Calculated properties

Formula; System; Theory; N(E) within ~0.4 eV of EF [states/eV per atom]
cubic TaC; point defect Sc_Ta, 1 out of 27; r²SCAN; 0.278